Computed values

the gas-phase dissociative ionization e⁻ + Si(CF3)Cl → SiCl⁺ + CF3 + 2 e⁻ by PBE0-D3(BJ)//ωB97X-D3(BJ) (remark: not checked against measurements) => thermochemical threshold Eth(0 K) 10.18 eV
the gas-phase dissociative ionization e⁻ + SiCl2(NMe2)2 → SiCl(NMe2)2 + Cl⁺ + 2 e⁻ by PBE0-D3(BJ)//ωB97X-D3(BJ) (remark: not checked against measurements) => thermochemical threshold Eth(0 K) 17.79 eV